Computed values

formula & functional & energy of formation relative to the atom in the silicon crystal [eV] \\
\hline
Si hop via Si0–Si2+–O at the (001) Si/SiO₂ interface (model A, entry 20, d_Si–Si = 2.36 Å, θ_Si–O–Si = 139°) & HSE06 & 4.14 \\
O migrating along the Si⁰–Si³⁺–O path at the Si(111)/SiO₂ interface (model E, entry 33, Si–Si = 2.43 Å, Si–O–Si = 131°) & HSE06 (VASP, on relaxed structures, arrangements: 3) & -2.00 \\
Si³⁺–O–Si⁴⁺ migration path of P across site 26 (Si(110)/SiO₂ interface, model B, θ(Si–O–Si) = 138°) & HSE06 & 3.70 \\